Simulation summary

r2SCAN+rVV10 gives BaSeS [Cccm, no. 66] a computed energy gap of 0.98 eV.
HSE gives Cs2In4O7 [P-31m] a computed energy gap of 3.02 eV.
HSE gives PbAl2SiO6 [C2/c, no. 15] a computed energy gap of 5.24 eV.
r²SCAN gives Sc3InO [Pmmm, no. 47] a computed energy gap of 0.00 eV.
r²SCAN gives Sc4FeGa [P-1, no. 2] a computed energy gap of 0.00 eV.
r²SCAN gives BaSr7Nb8O24 [Pm-3m] a computed energy gap of 0.00 eV.
HSE predicts that Pb2CdI6 [P-31m, no. 162] has a computed energy gap of 3.05 eV.
HSE predicts that LiBaAlF6 [P21/c, no. 14] has a computed energy gap of 9.87 eV.
HSE gives CrV2Se2S4 [Pc] a computed energy gap of 0.15 eV.
HSE predicts that C16H12CoN2O6 [P21/c, no. 14] has a computed energy gap of 3.75 eV.
HSE gives LiBiAs2O7 [C2, no. 5] a computed energy gap of 4.44 eV.
HSE gives Ra4UN4 [C2/m, no. 12] a computed energy gap of 0.00 eV.